{"formula": "Si-site Mg in the (112)[1-10] symmetric tilt GB of MoSi2 (C11b)", "case": "solute coverage of 1.22 nm⁻²", "xc": "DFT-r2SCAN", "remark": "not checked against measurements", "segregation energy from the same sort of site in bulk MoSi2 (negative if bound) (most stable site) [eV]": -0.50}